formula & case & functional & IP [eV] \\
\hline
InSe & freestanding sheet & PW91+SOC & 5.41 \\